Calculated properties

| Crystal | Space group | Theory | Result | lab value |
|---|---|---|---|---|
| LuSbO4 | P21/c | r²SCAN | volume 12.7 Å³ per atom | - |
| ZrVSb | I4/mmm | optB86b-vdW | density of states within about 0.2 eV of the Fermi level 0.632 states/eV per atom | - |
| SbSeCl | R3m | PET-OMAD-S+D3(BJ) (machine-learned potential) | mean lattice thermal conductivity at 300 K 2.015 W/(m K); lattice thermal conductivity across the c axis at 300 K 2.567 W/(m K); lattice thermal conductivity along the c axis at 300 K 0.909 W/(m K); mean lattice thermal conductivity at 300 K with a single isotope of each element 2.027 W/(m K) | - |
| NbVW2 | Cmmm | HSE | density of states within about 0.2 eV of the Fermi level 0.585 states/eV per atom; mean Fermi velocity 6.142 10⁵ m/s | - |
| Mg3Co4Si4 | I-43m | MS-B86bl | density of states within about 0.4 eV of the Fermi level 0.426 states/eV per atom | - |
| Ag2ZnSnS4 | I-4 | HSE | density 4.706 g/cm³; mean distance to the nearest neighbour 2.417 Å; lattice constant a 5.838 Å; lattice constant c 10.94 Å; mean distance from Ag to its 4 nearest neighbours 2.575 Å | density = 4.822 g/cm³ (pirquitasite, X-ray density, natural mineral), a = 5.786, c = 10.829 Å (pirquitasite, X-ray diffraction) |
| CuNO3 | R-3c | HSE12s | theoretical band gap 1.83 eV | - |
| Cr3WSb8 | P422 | PBEsol+SOC | magnetic moment 0.70 μB per atom | - |
| Ba2Au3Ge | Pmm2 | PET-MAD-S 1.6 (machine-learned potential) | bulk modulus 53 GPa | - |
| RbYTe2 | P-3m1 | r²SCAN | theoretical band gap 1.77 eV | - |
| SrCa3O4 | Pm-3m | HSE | formation energy -2.90 eV per atom | - |
| beryllium dicarbide | P42/mnm | HSE | theoretical smallest direct gap 2.983 eV | - |